1. Cu3PdLa2 [Fmmm]: r²SCAN width of the hyperbolic region 0.00 eV, mean interband ε″ (800–2500 nm) 37
2. Hf2Pd2Zn3 [C2/m]: r²SCAN width of the hyperbolic region 0.00 eV, mean interband ε″ (800–2500 nm) 42
3. Ga4InZn3Ca2 [P-4m2]: r²SCAN width of the hyperbolic region 0.00 eV, mean interband ε″ (800–2500 nm) 20
4. Y2LaP [R-3m]: r2SCAN+rVV10 width of the hyperbolic region 0.00 eV, mean interband ε″ (800–2500 nm) 30
5. Al3Pd4Ti [R-3m]: r²SCAN width of the hyperbolic region 0.00 eV, mean interband ε″ (800–2500 nm) 39
6. Ga2ZnCuSr [I-4m2]: r²SCAN width of the hyperbolic region 0.00 eV, mean interband ε″ (800–2500 nm) 23
7. Sr3Ag2Zn9 [Immm]: r²SCAN width of the hyperbolic region 0.00 eV, mean interband ε″ (800–2500 nm) 49
8. Al2Ir3Sr [P6/mmm]: r²SCAN width of the hyperbolic region 0.00 eV, mean interband ε″ (800–2500 nm) 40